{"compound": "AlPO4", "space_group": "I-4", "method": "GGA-PBEsol", "static dielectric constant": 3.8, "observed": "AlPO4 (phase not stated): static permittivity 3 (microwave dielectric ceramic)"}
{"compound": "thorium zirconium oxide ThZr2O6", "space_group": "C2/m", "method": "GGA-PBEsol", "static dielectric constant": 18.0}